{"formula": "CoAlCu2", "sg": "P4mm", "case": "lattice parameters set to CoNiCu2 values", "xc": "GGA-PBEsol", "electronic DOS in a window of about ±0.2 eV centered on the Fermi energy [states/eV per atom]": 0.738, "degree of spin polarisation around E_F [%]": -43.33, "maximum local spin moment [Bohr magnetons]": 0.515, "unscreened plasma energy averaged over polarisation directions [eV]": 5.373, "unscreened plasma energy in the basal plane [eV]": 5.555, "intraband plasma frequency ω_p (E ∥ c) [eV]": 4.990}
{"formula": "ZrSeTe", "case": "atomically thin sheet, biaxial strain ε_∥ = -2%", "xc": "MS2", "electronic DOS in a window of about ±0.2 eV centered on the Fermi energy [states/eV per atom]": 0.271, "E(ε) − E(0) [meV atom⁻¹]": 8.262, "avg. in-plane σ_2D (tension > 0) [N/m]": -1.214}
{"formula": "Fe3Co3Pt2", "sg": "Pmmm", "xc": "GGA-PBEsol", "electronic DOS in a window of about ±0.2 eV centered on the Fermi energy [states/eV per atom]": 0.983, "degree of spin polarisation around E_F [%]": -55.67, "maximum local spin moment [Bohr magnetons]": 2.785}
{"formula": "TaMoIr3Co3", "sg": "Amm2", "xc": "GGA-PBEsol", "electronic DOS in a window of about ±0.2 eV centered on the Fermi energy [states/eV per atom]": 0.722}
{"formula": "NiAs-type titanium(II) sulfide", "case": "uniaxial strain ∥ [11-20]: +3%, transverse dimensions constant", "xc": "GGA-PBEsol", "electronic DOS in a window of about ±0.2 eV centered on the Fermi energy [states/eV per atom]": 0.582, "E(ε) − E(0) [meV atom⁻¹]": 7.216, "σ (uniaxial, tension positive) [GPa]": 6.208}
{"formula": "half-Heusler LuPtBi", "sg": "F-43m", "xc": "PW91", "electronic DOS in a window of about ±0.2 eV centered on the Fermi energy [states/eV per atom]": 0.082}
{"formula": "SrNbO3", "sg": "Imma", "case": "on the lattice of SrZrO3", "xc": "GGA-PBEsol", "electronic DOS in a window of about ±0.2 eV centered on the Fermi energy [states/eV per atom]": 0.280}
{"formula": "MoNbS4", "case": "atomically thin sheet, lattice parameters set to MoVS4 values", "xc": "GGA-PBEsol", "electronic DOS in a window of about ±0.2 eV centered on the Fermi energy [states/eV per atom]": 0.613}
{"formula": "ordered Ni2In0.5Ga0.5Zn", "sg": "Pmmm", "xc": "r²SCAN", "electronic DOS in a window of about ±0.2 eV centered on the Fermi energy [states/eV per atom]": 0.523}
{"formula": "PtSi (platinum silicide)", "sg": "F-43m", "case": "under 12 GPa", "xc": "r²SCAN", "electronic DOS in a window of about ±0.2 eV centered on the Fermi energy [states/eV per atom]": 0.369, "mean Fermi speed [10⁵ m/s]": 10.24}
{"formula": "Ag6GaSb", "sg": "Pmm2", "xc": "optB88-vdW", "electronic DOS in a window of about ±0.2 eV centered on the Fermi energy [states/eV per atom]": 0.286}
{"formula": "Pt", "sg": "Fm-3m", "xc": "SCAN", "electronic DOS in a window of about ±0.2 eV centered on the Fermi energy [states/eV per atom]": 1.627, "mean Fermi speed [10⁵ m/s]": 4.747, "isotropic shear modulus μ (Hill approximation) [GPa]": 38.75, "E_VRH [GPa]": 111.4, "C11 [GPa]": 350.9, "C12 [GPa]": 269.7, "experiment": "shear modulus = 62 GPa, Young's modulus = 170 GPa (polycrystal, wire), C11 = 347 GPa (fcc), C12 = 250.7 GPa (single crystal, 300 K)"}
{"formula": "HfTaN2", "sg": "P-6m2", "xc": "LAK", "electronic DOS in a window of about ±0.2 eV centered on the Fermi energy [states/eV per atom]": 0.516, "mean Fermi speed [10⁵ m/s]": 3.299}
{"formula": "ordered PdGe0.5Si0.5", "sg": "Pmc21", "case": "+1.5% [001]/[010] shear strain", "xc": "GGA-PBE", "electronic DOS in a window of about ±0.2 eV centered on the Fermi energy [states/eV per atom]": 0.255, "E(ε) − E(0) [meV atom⁻¹]": 0.937, "σ_shear [GPa]": 1.243}
{"formula": "NiFe", "sg": "P-6m2", "case": "-0.8% uniaxial strain along [1-100]", "xc": "GGA-PBEsol", "remark": "doubtful", "electronic DOS in a window of about ±0.2 eV centered on the Fermi energy [states/eV per atom]": 0.872}
{"formula": "InGa3N3As", "sg": "P3m1", "xc": "GGA-PBE", "electronic DOS in a window of about ±0.2 eV centered on the Fermi energy [states/eV per atom]": 0.120}
{"formula": "Ge2Mo3C3Sn2", "sg": "P3m1", "xc": "vdW-DF-C09", "electronic DOS in a window of about ±0.2 eV centered on the Fermi energy [states/eV per atom]": 0.522}
{"formula": "GeMoCS", "sg": "P-6m2", "xc": "GGA-PBE", "electronic DOS in a window of about ±0.2 eV centered on the Fermi energy [states/eV per atom]": 0.539}
{"formula": "HgPBr", "sg": "Cm", "case": "biaxially strained by +1.5% in the (001) plane", "xc": "PBEsol+D3(BJ)", "electronic DOS in a window of about ±0.2 eV centered on the Fermi energy [states/eV per atom]": 0.110}
{"formula": "ordered Si0.5Sn0.5", "sg": "R3m", "xc": "r²SCAN", "electronic DOS in a window of about ±0.2 eV centered on the Fermi energy [states/eV per atom]": 0.089}
{"formula": "TiNbGe2", "sg": "Cmmm", "xc": "LAK", "electronic DOS in a window of about ±0.2 eV centered on the Fermi energy [states/eV per atom]": 0.481, "mean Fermi speed [10⁵ m/s]": 4.472}
{"formula": "IrCu", "sg": "Pm-3m", "xc": "revTPSS", "electronic DOS in a window of about ±0.2 eV centered on the Fermi energy [states/eV per atom]": 1.778, "mean Fermi speed [10⁵ m/s]": 3.094}
{"formula": "Ti5Nb", "sg": "Pmmm", "case": "-1.2% biaxial strain in the (010) plane", "xc": "GGA-PBE", "electronic DOS in a window of about ±0.2 eV centered on the Fermi energy [states/eV per atom]": 1.694, "mean in-plane normal stress in the tension-positive convention [GPa]": -0.466}
{"formula": "InGa2Bi3", "sg": "P3m1", "case": "biaxially strained by -0.8% in the (0001) plane", "xc": "r²SCAN", "electronic DOS in a window of about ±0.2 eV centered on the Fermi energy [states/eV per atom]": 0.086}
{"formula": "Y2CuO4", "sg": "I4/mmm", "xc": "PBE+U", "remark": "doubtful", "electronic DOS in a window of about ±0.2 eV centered on the Fermi energy [states/eV per atom]": 0.094}
{"formula": "Zr2PtNi", "sg": "Amm2", "case": "biaxially strained by -1.5% in the (001) plane", "xc": "GGA-PBE", "electronic DOS in a window of about ±0.2 eV centered on the Fermi energy [states/eV per atom]": 0.572, "mean Fermi speed [10⁵ m/s]": 3.531}
{"formula": "VWTe4", "case": "atomically thin sheet, lattice parameters set to TaWTe4 values", "xc": "WC", "electronic DOS in a window of about ±0.2 eV centered on the Fermi energy [states/eV per atom]": 0.446, "degree of spin polarisation around E_F [%]": -27.55, "maximum local spin moment [Bohr magnetons]": 1.082}
{"formula": "Ti5Al2C3 MAX phase", "case": "biaxially strained by -1.5% in the (0001) plane", "xc": "GGA-PBEsol", "electronic DOS in a window of about ±0.2 eV centered on the Fermi energy [states/eV per atom]": 0.317, "E(ε) − E(0) [meV atom⁻¹]": 7.490, "mean in-plane normal stress in the tension-positive convention [GPa]": -6.180}
{"formula": "ordered PdIn0.5Al1.5", "sg": "Fmm2", "case": "biaxially strained by +2% in the (100) plane", "xc": "GGA-PBEsol", "electronic DOS in a window of about ±0.2 eV centered on the Fermi energy [states/eV per atom]": 0.404, "mean in-plane normal stress in the tension-positive convention [GPa]": 3.618}
{"formula": "AuBiSeTe", "sg": "P3m1", "case": "under 2 GPa", "xc": "r²SCAN", "electronic DOS in a window of about ±0.2 eV centered on the Fermi energy [states/eV per atom]": 0.201, "mean Fermi speed [10⁵ m/s]": 3.310}
{"formula": "EuSnSb2", "sg": "P3m1", "xc": "GGA-PBEsol", "remark": "doubtful", "electronic DOS in a window of about ±0.2 eV centered on the Fermi energy [states/eV per atom]": 1.414, "degree of spin polarisation around E_F [%]": 75.57}
{"formula": "Sc3InO4Se2", "sg": "Amm2", "xc": "GGA-PBEsol", "electronic DOS in a window of about ±0.2 eV centered on the Fermi energy [states/eV per atom]": 0.080}